According to ωB97X-D3(BJ), the gas-phase oxidative addition of CH₃CH₂I to (acetylacetonato)(1,5-cyclooctadiene)iridium, giving Ir(C₂H₅)(acac)(cod)I (acac: acetylacetonate, cod: 1,5-cyclooctadiene) has a q_Hirshfeld(Ir) in the first reactant of 0.20 e, a C–I interatomic distance for the bond undergoing reaction in the second reactant of 2.13 Å, a MBO of the reacting C–I bond in reactant 2 of 1.03 and a net atomic charge of the reacting C in reactant 2 by Hirshfeld partitioning of -0.08 e.